{"formula": "FeSb", "sg": "P63/mmc", "case": "(11-20) surface, 8.0 Å film", "xc": "PBE", "magnetization M [μ_B/atom]": 1.0}
{"formula": "FeCoNi", "case": "thin (001)-oriented layer, ca. 12 Å thick, in the ordered crystal's own setting, outermost Fe sites occupied by Pd", "xc": "PBE", "magnetization M [μ_B/atom]": 1.3}